Calculated properties

- Na2Cu2Si4O11 in P-1: DFT (r2SCAN) volumetric mass density 2.92 g/cm³, energy above the lowest-energy combination of other phases 24 meV per atom, cohesive energy (E<sub>coh</sub>) 5.54 eV per atom
- SbAsO<sub>3</sub> in P2<sub>1</sub>/c: DFT-PBE volumetric mass density 4.39 g/cm³, cohesive energy (E<sub>coh</sub>) 4.26 eV per atom